orthorhombic Zr₂TaRu₆In₃ [Cmmm] was studied in MACE-MPA-0 (machine-learned potential), where its isotropic shear modulus μ (Hill approximation) equals 87.62 GPa, its Young's modulus (Voigt–Reuss–Hill average) equals 226.2 GPa, its ω_max(Γ) of the simulation cell equals 218.0 cm^-1, its excess enthalpy over a mechanical mixture of P4/mmm TaRu₂In and P4/mmm ZrRu₂In equals -11.27 meV per atom, its ν_VRH equals 0.291 and its polycrystalline longitudinal sound velocity equals 5.256 km/s.
Within PBEsol, orthorhombic B₂NP [Pmn2₁] is found to have an isotropic shear modulus μ (Hill approximation) of 204.1 GPa, a Young's modulus (Voigt–Reuss–Hill average) of 471.6 GPa, a ν_VRH of 0.155, a calculated Vickers hardness (empirical relation) of 30.82 GPa, a polycrystalline longitudinal sound velocity of 12.43 km/s and a transverse elastic wave velocity in the polycrystal of 7.942 km/s.
Within PET-OMAD-S+D3(BJ) (machine-learned potential), Na6Al2As3P [Cm] (remark: doubtful: it relaxed to a cell whose proportions differ from the given one's by over 8%) is found to have an isotropic shear modulus μ (Hill approximation) of 16.09 GPa, a Young's modulus (Voigt–Reuss–Hill average) of 40.46 GPa, an ω_max(Γ) of the simulation cell of 389.6 cm^-1, an excess enthalpy over a mechanical mixture of Ibam Na₃AlAs₂ and Ibam Na₃AlP₂ of 0.603 meV per atom, a ν_VRH of 0.257 and a polycrystalline longitudinal sound velocity of 4.126 km/s.
Within PET-MAD-S 1.6 (machine-learned potential), orthorhombic YAgSSe [Cmm2] is found to have an isotropic shear modulus μ (Hill approximation) of 28.56 GPa, a Young's modulus (Voigt–Reuss–Hill average) of 74.29 GPa, a structural energy difference relative to the P21 form of -0.87 meV per atom, a ν_VRH of 0.301, a polycrystalline longitudinal sound velocity of 4.263 km/s and a transverse elastic wave velocity in the polycrystal of 2.276 km/s.
hexagonal RbCuSe [P6₃/mmc] was studied in PET-OMat-S (machine-learned potential), where its isotropic shear modulus μ (Hill approximation) equals 19.54 GPa, its Young's modulus (Voigt–Reuss–Hill average) equals 49.08 GPa, its elastic constant C11 equals 84.17 GPa, its elastic constant C12 equals 32.01 GPa, its elastic constant C13 equals 12.78 GPa and its elastic constant C33 equals 42.57 GPa.
Within PET-OMAD-S (machine-learned potential), hexagonal BaZn₂Al₃ [P6/mmm] is found to have an isotropic shear modulus μ (Hill approximation) of 38.85 GPa, a Young's modulus (Voigt–Reuss–Hill average) of 95.82 GPa, an elastic constant C11 of 103.5 GPa, an elastic constant C12 of 30.12 GPa, an elastic constant C13 of 38.48 GPa and an elastic constant C33 of 120.2 GPa.
CdSc2Ag [P4/mmm] was studied in PET-OMat-S (machine-learned potential), where its isotropic shear modulus μ (Hill approximation) equals 30.89 GPa, its Young's modulus (Voigt–Reuss–Hill average) equals 80.85 GPa, its elastic constant C11 equals 95.03 GPa, its elastic constant C12 equals 58.90 GPa, its elastic constant C13 equals 59.80 GPa and its elastic constant C33 equals 87.82 GPa.
Within PBEsol, orthorhombic YVO₄ [Cmcm] is found to have an isotropic shear modulus μ (Hill approximation) of 34.34 GPa, a Young's modulus (Voigt–Reuss–Hill average) of 88.52 GPa, a structural energy difference relative to the I41/amd form of 94.08 meV per atom, a ν_VRH of 0.289 and a polycrystalline longitudinal sound velocity of 5.504 km/s. In experiments on YVO4 (I41/amd), the Young's modulus is 133 GPa and the Poisson's ratio is 0.33 (single crystal, Nd-doped).
Within PET-MAD-S 1.6 (machine-learned potential), orthorhombic FrRb₃I₄ [Cmmm] is found to have an isotropic shear modulus μ (Hill approximation) of 5.31 GPa, a Young's modulus (Voigt–Reuss–Hill average) of 13.38 GPa, a ν_VRH of 0.260, a polycrystalline longitudinal sound velocity of 2.082 km/s, a transverse elastic wave velocity in the polycrystal of 1.185 km/s and a Debye temperature from elastic constants of 103.6 K.
Within PBEsol, tetragonal Cs₂GeCl₄Br₂ [I4/mmm] is found to have an isotropic shear modulus μ (Hill approximation) of 6.18 GPa, a Young's modulus (Voigt–Reuss–Hill average) of 15.62 GPa, an elastic constant C11 of 21.52 GPa, an elastic constant C12 of 5.45 GPa and an elastic constant C13 of 7.82 GPa.
trigonal MgCd₂Zn₃S₆ [P3m1] was studied in MACE-MPA-0 (machine-learned potential), where its isotropic shear modulus μ (Hill approximation) equals 21.22 GPa, its Young's modulus (Voigt–Reuss–Hill average) equals 56.80 GPa, its elastic constant C11 equals 93.00 GPa, its elastic constant C12 equals 41.05 GPa, its elastic constant C13 equals 37.02 GPa and its elastic constant C33 equals 111.5 GPa.
Hf2GeTiO8 [Cmmm] was studied in PBEsol, where its isotropic shear modulus μ (Hill approximation) equals 111.5 GPa, its Young's modulus (Voigt–Reuss–Hill average) equals 287.7 GPa, its ν_VRH equals 0.291, its polycrystalline longitudinal sound velocity equals 7.082 km/s and its transverse elastic wave velocity in the polycrystal equals 3.848 km/s.
Within EAM (force field), Ag10PtAu [Fmmm] is found to have an isotropic shear modulus μ (Hill approximation) of 33.70 GPa, a Young's modulus (Voigt–Reuss–Hill average) of 91.59 GPa, an ω_max(Γ) of the simulation cell of 182.4 cm^-1, an excess enthalpy over a mechanical mixture of Pmmm Ag₅Pt and Pmmm Ag₅Au of 15.94 meV per atom, a ν_VRH of 0.359 and a polycrystalline longitudinal sound velocity of 3.539 km/s.
Sr2Ir2Zn3Cd [Pm] was studied in MACE-MPA-0 (machine-learned potential), where its isotropic shear modulus μ (Hill approximation) equals 18.74 GPa, its Young's modulus (Voigt–Reuss–Hill average) equals 50.27 GPa, its ω_max(Γ) of the simulation cell equals 199.4 cm^-1, its excess enthalpy over a mechanical mixture of R3m SrIrZn₂ and R3m SrIrCd₂ equals 24.17 meV per atom, its ν_VRH equals 0.341 and its polycrystalline longitudinal sound velocity equals 3.211 km/s.
Ga7P2As2Sb3 [R3m] was studied in PBEsol, where its isotropic shear modulus μ (Hill approximation) equals 37.94 GPa, its Young's modulus (Voigt–Reuss–Hill average) equals 94.66 GPa, its elastic constant C11 equals 118.1 GPa, its elastic constant C12 equals 36.37 GPa, its elastic constant C13 equals 30.74 GPa and its elastic constant C33 equals 130.7 GPa.
BaMgCO3F2 [P63/m] was studied in PBEsol, where its isotropic shear modulus μ (Hill approximation) equals 33.10 GPa, its Young's modulus (Voigt–Reuss–Hill average) equals 85.19 GPa, its elastic constant C11 equals 127.9 GPa, its elastic constant C12 equals 72.30 GPa and its elastic constant C13 equals 35.04 GPa.
CsPd2H [Fd-3m] was studied in optB88-vdW, where its isotropic shear modulus μ (Hill approximation) equals 18.20 GPa, its Young's modulus (Voigt–Reuss–Hill average) equals 49.47 GPa, its elastic constant C11 equals 76.76 GPa, its elastic constant C12 equals 49.40 GPa and its elastic constant C44 equals 22.03 GPa.
B2 RuTi [Pm3̄m] was studied in PET-OMAD-S (machine-learned potential), where its isotropic shear modulus μ (Hill approximation) equals 103.1 GPa, its Young's modulus (Voigt–Reuss–Hill average) equals 265.0 GPa, its elastic constant C11 equals 396.4 GPa, its elastic constant C12 equals 110.9 GPa, its elastic constant C44 equals 82.69 GPa and its ω_max(Γ) of the simulation cell equals 282.3 cm^-1.
Within PET-OMAD-S (machine-learned potential), orthorhombic Sr₃Ga₂SnPb [Imm2] is found to have an isotropic shear modulus μ (Hill approximation) of 21.96 GPa, a Young's modulus (Voigt–Reuss–Hill average) of 54.23 GPa, a ν_VRH of 0.235, a polycrystalline longitudinal sound velocity of 3.346 km/s, a transverse elastic wave velocity in the polycrystal of 1.970 km/s and a Debye temperature from elastic constants of 208.0 K.
tetragonal MgPd₂Zn [P4/mmm] was studied in SevenNet-0 (machine-learned potential) (remark: doubtful: it relaxed to a cell whose proportions differ from the given one's by over 8%), where its isotropic shear modulus μ (Hill approximation) equals 21.68 GPa, its Young's modulus (Voigt–Reuss–Hill average) equals 61.30 GPa, its elastic constant C11 equals 126.1 GPa, its elastic constant C12 equals 113.9 GPa, its elastic constant C13 equals 113.5 GPa and its elastic constant C33 equals 134.1 GPa.
orthorhombic Cu₃TaS₂Te₂ [Cmm2] was studied in PET-OMAD-S (machine-learned potential), where its isotropic shear modulus μ (Hill approximation) equals 23.76 GPa, its Young's modulus (Voigt–Reuss–Hill average) equals 58.84 GPa, its ν_VRH equals 0.238, its polycrystalline longitudinal sound velocity equals 3.299 km/s, its transverse elastic wave velocity in the polycrystal equals 1.933 km/s and its Debye temperature from elastic constants equals 225.8 K.
Within PET-OMat-S (machine-learned potential), tetragonal ZrPt₂ [I4/mmm] is found to have an isotropic shear modulus μ (Hill approximation) of 54.86 GPa, a Young's modulus (Voigt–Reuss–Hill average) of 149.4 GPa, an elastic constant C11 of 214.6 GPa, an elastic constant C12 of 177.7 GPa, an elastic constant C13 of 133.7 GPa and an elastic constant C33 of 309.2 GPa.
rhombohedral GaGeSb₂ [R3̄m] was studied in PET-OMat-S (machine-learned potential), where its isotropic shear modulus μ (Hill approximation) equals 17.39 GPa, its Young's modulus (Voigt–Reuss–Hill average) equals 47.88 GPa, its elastic constant C11 equals 86.68 GPa, its elastic constant C12 equals 46.31 GPa, its elastic constant C13 equals 60.25 GPa and its elastic constant C33 equals 76.15 GPa.
tetragonal Cs₂MgTiTe₄ [I4̄2m] was studied in PET-OMat-S (machine-learned potential), where its isotropic shear modulus μ (Hill approximation) equals 7.21 GPa, its Young's modulus (Voigt–Reuss–Hill average) equals 18.62 GPa, its elastic constant C11 equals 25.42 GPa, its elastic constant C12 equals 8.93 GPa, its elastic constant C13 equals 6.16 GPa and its elastic constant C33 equals 42.67 GPa.